Simulation summary

r2SCAN meta-GGA gives orthorhombic tungsten osmium boride W2OsB2 (space group Pnnm, no. 58) a net spin moment of 0.00 μ_B/atom.
Boltzmann equation in r²SCAN+U gives Cu3ZnV4O14 (space group P1) a wave-like tunneling fraction of the lattice thermal conductivity at 300 K from the Boltzmann transport equation with r2SCAN+U of 43.00 % and a mean phonon Γ/ω at 300 K (r2SCAN+U BTE) of 5.70 %.